Cr₃S₄(001) slab [C2/m], film thickness 10.4 Å / DFT-PBE (remark: not the ground state) / net spin moment 1.15 μ_B/atom
Ti₃CrCN₃(010) slab [Cm], film thickness 7.5 Å / DFT (r2SCAN) / net spin moment 0.29 μ_B/atom
VSnS4 [C2/m] / PBE+D3(BJ) / net spin moment 0.12 μ_B/atom
bcc iron(001) slab, film thickness 21.2 Å / DFT-PBE / net spin moment 2.35 μ_B/atom
Mn₂SeSO₈ [Amm2] / DFT (LDA) / net spin moment 0.83 μ_B/atom
CoAg(11-20) slab [R-3m], film thickness 6.8 Å / DFT-PBE / net spin moment 0.89 μ_B/atom
beta-iron monoboride(001) slab [Pnma], film thickness 6.0 Å / DFT-PBEsol / net spin moment 0.91 μ_B/atom
VSn₂S₃Se₃ [Cm], 2D sheet, 2 layers thick / r2SCAN+rVV10 / net spin moment 0.11 μ_B/atom